Calculated properties

Compound	System	Theory	Remark	Result
AlN(0001) with 75% OH and 25% H2O on the top-layer Al sites	Si atom (in ClH2Si; bonded to 2 H and Cl, and to O of the surface) of reacted SiH2Cl2 (split into ClH2Si (on O) and Cl (with no bond to the surface)), surface coverage 1.00 nm⁻²	r2SCAN+rVV10	the slab has an unscreened polarization field; the surface is metastable, as it has a lower form; other products may be lower	d_Si-H 1.47 Å; d_Si-Cl 2.12 Å; distance from adsorbate Si to the bonded surface O atom 1.60 Å; perpendicular height above the outermost heavy atom of the adsorbate-free substrate 1.6 Å
clean GaAs(110)	Si atom (bonded to H and 3 N) of intact adsorbed SiH(NMe2)3, surface coverage 0.74 nm⁻²	r2SCAN+rVV10	-	d_Si-H 1.49 Å; minimum Si–N bond length 1.70 Å; longest Si-N bond distance 1.85 Å; perpendicular height above the outermost heavy atom of the adsorbate-free substrate 3.1 Å
bare (001) surface of monoclinic HfO2	Si atom (in H7NSi3; bonded to 3 H and N) of reacted trisilylamine (split into H8NSi3 (on Hf and O) and H (on Hf)), surface coverage 0.95 nm⁻²	r2SCAN+rVV10	the surface is metastable, as it has a lower form; other products may be lower	d_Si-H 1.48 Å; d_Si-N 1.76 Å; perpendicular height above the outermost heavy atom of the adsorbate-free substrate 3.0 Å
adsorbate-free Co (0001) facet	Si atom (in ClHSi; bonded to H and Cl, and to 3 Co of the surface) of reacted SiH3Cl (split into ClH2Si (on Co) and H (on Co)), surface coverage 1.19 nm⁻²	r2SCAN+rVV10	other products may be lower	d_Si-H 1.71 Å; d_Si-Cl 2.04 Å; shortest Si–Co bond length to the surface 2.21 Å; largest Si(adsorbate)–Co(surface) bond distance 2.25 Å; perpendicular height above the outermost heavy atom of the adsorbate-free substrate 1.8 Å
pristine surface of amorphous Al2O3	Si atom (in ClH2Si; bonded to 2 H and Cl, and to O of the surface) of reacted SiH2Cl2 (split into ClH2Si (on O) and Cl (on Al)), surface coverage 0.90 nm⁻²	r2SCAN+rVV10	one small patch, and a learned potential made the glass; other products may be lower	d_Si-H 1.47 Å; d_Si-Cl 2.06 Å; distance from adsorbate Si to the bonded surface O atom 1.66 Å; perpendicular height above the outermost heavy atom of the adsorbate-free substrate 1.3 Å
clean Si0.5Ge0.5(100)-p(2×2) with buckled dimers	Si atom (in SiH3; bonded to 3 H, and to Si of the surface) of reacted Si2H6 (split into SiH3 (on Si) and SiH3 (on Ge)), surface coverage 0.82 nm⁻²	r2SCAN+rVV10	one random arrangement of the alloy; other products may be lower	d_Si-H 1.49 Å; Si–Si bond length to the surface 2.34 Å; perpendicular height above the outermost heavy atom of the adsorbate-free substrate 1.7 Å